Computed values

According to HSE06-D3(BJ)//r2SCAN+rVV10, the reaction O-Ti(C5Me5)(OMe)2* + H2O → O-Ti(C5Me5)(OH)(OMe)* + MeOH (co-reactant's ligand exchange; following O-H* + Ti(C5Me5)(OMe)3 → O-Ti(C5Me5)(OMe)2* + MeOH; the grafted Ti is bonded to one O of the surface) on α-cristobalite SiO2(101) with 4.9 single silanols per nm² (1.63 nm² cell) has a lowest unoccupied level of the slab (after the step, with any gaseous product gone, relative to vacuum) of -1.93 eV. At the HSE06-D3(BJ)//r2SCAN+rVV10 level, the reaction O-H* + WF6 → O-WF5* + HF (first ligand exchange) on (0001) surface of α-Al₂O₃, hydroxylated with 5.1 terminal and 5.1 bridging OH per nm² (simulation box cross-sectional area: 1.37 nm2) shows a lowest unoccupied level of the slab (after the step, with any gaseous product gone, relative to vacuum) of -4.84 eV.